DFT results

Zr9CoNi6In14 in Fm-3m, No. 225; PBE; lattice constant a 13.39 Å
Li3Ag3Sn2 in Pmm2, No. 25, -1.5% (001) biaxial strain; PBE; average volume per atom 18 Å³/atom
Ag5CuSn2 in Pm; SevenNet-0 (machine-learned potential); Voigt–Reuss–Hill shear modulus 11.41 GPa; Young's modulus (Voigt–Reuss–Hill average) 32.64 GPa
LiAgP2S6 in C2, No. 5, (010) biaxial strain, ε_∥ = -1.5%, ε_⊥ = 0; GLLB-SC (remark: doubtful); hole effective mass (harmonic mean over directions) 1.002 m_0
wurtzite aluminum arsenide, lattice parameters set to GaAs values; PBEsol; lowest optical-branch frequency at the BZ center (negative for an imaginary mode) 66.02 cm^-1
Cd2SeTe in R3m; LDA (VWN); theoretical bandgap 0.0 eV
Sr2MnFeO6 in P4/mmm, No. 123; WC; magnetic moment per atom 0.7 Bohr magnetons per atom
L12 Co3Pt, under 20 GPa; LDA; magnetic moment per atom 1.2 Bohr magnetons per atom